First-principles data

The reaction Si-O + H2 → Si-H + H-O of one molecule with one Si-O bond in La2Si2O7 in the amorphous state (for one 1.59 Å Si–O bond chosen for a low-energy transition state, attacked Si bonded to 4 O, leaving O bonded to 1 Si and 2 La at 94° and 114° to that bond) was studied in rev-vdW-DF2 on r2SCAN+rVV10 geometries (remark: barely checked against measurements; a learned potential made the glass; other bonds change too; probably about 0.2 eV too low, to judge by coupled cluster on molecules; the search is unsure in glasses with a metal; the attacked bond doesn't fully break), where its energy of the activated complex relative to the free gas and the bare glass equals 1.30 eV and its E_act with respect to the molecule's most favorable state next to the bond equals 1.33 eV.